Calculated properties

Within DD-r²SCANH, orthorhombic C4Si3Ti [Pmm2, #25] (+1% (001) biaxial strain) is found to have a computed electronic band gap of 2.3 eV.

Within AM05, trigonal AgCuIn2Ni2 [P3m1, #156] is found to have a density of states within about 0.2 eV of the Fermi energy of 0.479 states/eV per atom.